DFT results

* NaLa2TlSe3S (P1): r²SCAN energy of formation -1.86 eV/atom